Simulation summary

Hf3Si4C7 in R3m, #160 by DFT-r2SCAN → mean atomic volume 13 Å3/atom
BaAgPO4 in I-4, #82 by PBE0 → computed smallest valence-to-conduction band gap at the same k-point 5.231 eV
In2Ga2PSb3 in Cm, #8 by SevenNet-l3i5 (machine-learned potential) → lowest q = 0 optical phonon frequency ν_opt (minus sign if imaginary) 40.21 cm-1
PdPtNi2 in P4/mmm, #123 by DFT-r2SCAN (remark: doubtful; without LO-TO splitting) → ω_max(Γ) 233 cm-1
Cs2MoF5 in P4/mmm, #123 by DFT-r2SCAN (remark: not the ground state) → total magnetic moment per atom 0.4 μB per atom
Cs3KAu2AsP in Pm, #6 by DFT (LDA) → E_f -0.6 eV atom⁻¹
La3BiSe3 in C2/m, #12 by HISS → computed smallest valence-to-conduction band gap at the same k-point 1.661 eV, harmonic mean of the directional hole effective masses 0.338 m0
Cu2Ni3Sn2 in R-3m, #166 by MACE-MPA-0 (machine-learned potential) (remark: without LO-TO splitting) → ω_max(Γ) 243 cm-1